When Nb₄InC₂Se(11-20) surface (P-6m2) (4.8 Å slab) is calculated with DFT (PBEsol), the work function is 3.97 eV.

When the (100) surface of TiTaSb (I4/mmm) (8.0 Å film) is calculated with r2SCAN+SOC, the surface energy is 1.75 J/m2.

We ran rev-vdW-DF2 on a sheet of BiSeBr (P63mc) (2 layers) (remark: doubtful) and found that its ionization potential is 6.68 eV.

When Pd₈AgZn₂ (C2/m) is calculated with DFT (r2SCAN), the shortest distance between two atoms is 2.623 Å.